First-principles data

According to DFT (PBEsol), the (110) face of ordered Ga0.7Al0.3 [No. 12] (t_film = 11.5 Å) has a surface energy of 0.72 J/m2.

At the OFR2 level, Ni4Ru [No. 87] shows a density of states within about 0.4 eV of the Fermi level of 1.578 states/eV per atom.

According to MS-B86bl, the (100) face of Co2Si2Y [No. 139] (t_film = 3.8 Å) has a work function of 4.04 eV.

According to DFT (PBEsol), a neutral Au-on-Zr antisite in Zr3Pt2AuAl3 [P31m] (54-atom cell, from the pure elements) has a defect formation energy of 1.51 eV.

At the HSE06 hybrid DFT level, Ti_V (next to 8 V) in RhV8 [No. 139] (1/24 substitution) shows a density of states within about 0.4 eV of the Fermi level of 0.838 states/eV per atom.

According to r²SCAN+SOC, neutral Ti_Sn in NbSnTi2 [No. 123] (32-atom supercell, referenced to the pure elements) has a defect formation energy of 1.82 eV.

At the vdW-DF3-opt2 level, the (110) face of CuPd3Pt2 [No. 123] (t_film = 3.9 Å) (remark: doubtful: it includes the strain energy of another functional's geometry) shows a surface energy of 2.05 J/m2.

At the PET-MAD-S 1.6 (machine-learned potential) level, Sb_Si (site 5 of 5) in ordered Sn1.5Si2.5GeC3 [No. 1] (1/10 substitution) (remark: doubtful: the cells may differ in a second way, such as a distortion that only some of them made, so their differences needn't come from the stated change) shows a substitution energy of 1.99 eV.

According to DFT (PBEsol), Hf_Ti in NiPtTiZn [No. 119] (1/8 substitution) has a substitution energy of 0.03 eV.

At the BEEF-vdW level, BCo4Gd [No. 191] shows a density of states within about 0.4 eV of the Fermi level of 1.132 states/eV per atom, a spin polarisation near the Fermi level of -52.05 % and a largest spin moment on one atom of 6.686 μB.

At the r2SCAN meta-GGA level, S_C in CHf2N3Ti2 [No. 123] (1/4 substitution) shows a density of states within about 0.4 eV of the Fermi level of 0.379 states/eV per atom.

At the r2SCAN meta-GGA level, Se_Te (next to 2 Hg and 2 Mg) in Hg2MgTe3 [No. 8] (1/18 substitution) shows a computed widest gap near the Fermi level of 0.690 eV and a computed gap between filled and empty levels of 0.690 eV.

According to PET-OMat-S (machine-learned potential), the (100) face of Co2FeRh [No. 119] (t_film = 7.2 Å) has a surface energy of 2.36 J/m2.

At the r2SCAN meta-GGA level, the (110) face of NbRh [No. 51] (t_film = 3.7 Å) shows a mean distance to the nearest neighbour of 2.399 Å, a distance between the film's outermost nuclei of 3.386 Å and a shortest distance between two atoms of 2.291 Å.

At the r2SCAN meta-GGA level, Ga_Pt (next to 8 Co and 4 Pt) in Co4Pt5 [No. 139] (1/15 substitution) (remark: doubtful) shows a substitution energy of -0.85 eV.

According to MACE-MPA-0+D3(BJ) (machine-learned potential), Lu4O3S5 [No. 8] (remark: doubtful: the cell and its end members may not have kept one structure) has an energy of mixing from LuO2 and LuS2 in the C2/m structure of 86.66 meV/atom.

At the AM05+U level, Se_Cl (next to 1 Au) in AuCl6Cs2Cu [No. 139] (1/18 substitution) shows a net spin moment of the cell of 1 μB and a largest spin moment on one atom of 0.466 μB.

At the DFT-LDA level, a nanosheet of CoI3 [No. 12] (N = 2 layers) (remark: doubtful) shows a hole mass (harmonic mean over directions) of 5.419 m_e.

At the r2SCAN meta-GGA level, Co2NbSc [No. 123] shows a density of states within about 0.2 eV of the Fermi level of 0.553 states/eV per atom, a mean Fermi velocity of 3.204 10⁵ m/s, a spin polarisation near the Fermi level of 67.95 % and a largest spin moment on one atom of 1.348 μB.

At the r2SCAN meta-GGA level, neutral O_i in Ag2F6Ir [No. 162] (27-atom supercell, referenced to the pure elements) (remark: doubtful) shows a defect formation energy of -0.20 eV.

At the DFT (PBEsol) level, the (110) surface of Hf3Ru2Ni [P4/mmm] (6.8 Å film) shows a density of states within about 0.2 eV of the Fermi level of 0.734 states/eV per atom.

At the DFT-LDA level, Ge6Mo2W [No. 71] shows a density of states within about 0.2 eV of the Fermi level of 0.252 states/eV per atom.

According to HSE06 hybrid DFT, a neutral Zn-on-Hg antisite (next to 2 S and 2 Te) in Hg2Zn2STe3 [Cm] (32-atom cell, from the pure elements) (remark: doubtful: it includes the strain energy of another functional's geometry) has a defect formation energy of -0.83 eV.

According to r²SCAN+D3(BJ), the (100) surface of Cs2PbBr4 [C2/m] (18.7 Å film) has an electron affinity of 2.34 eV.

At the HISS level, the (11-20) face of GaNZr2 [No. 160] (t_film = 4.8 Å) (remark: doubtful: it includes the strain energy of another functional's geometry) shows a surface energy of 1.93 J/m2.

At the DFT (PBEsol) level, the (100) face of BiMg8 [No. 139] (t_film = 9.7 Å) shows a work function of 3.55 eV.

At the HISS level, IrO4Ru [No. 65] shows a density of states within about 0.4 eV of the Fermi level of 0.261 states/eV per atom.

According to MACE-MPA-0 (machine-learned potential), Sc_Ti in Ga6Ti [No. 194] (1/6 substitution) has a substitution energy of 0.19 eV.

According to r2SCAN meta-GGA, ordered Ge2.5Si4.5C [No. 25] has a lattice constant a of 3.720 Å, a lattice constant b of 14.93 Å and a lattice constant c of 5.259 Å.

At the r²SCAN+SOC level, a neutral Nb-on-Al antisite in Nb6PtAl [Pm-3] (32-atom cell, from the pure elements) (remark: doubtful: it includes the strain energy of another functional's geometry) shows a defect formation energy of 0.76 eV.

At the HSE06 hybrid DFT level, the (010) surface of MgCd2S3 [Cmc21] (7.1 Å film) shows a surface energy of 0.42 J/m2.

According to r2SCAN meta-GGA, the (100) face of CuPSiZr [No. 129] (t_film = 3.6 Å) has a density of states within about 0.2 eV of the Fermi level of 0.349 states/eV per atom.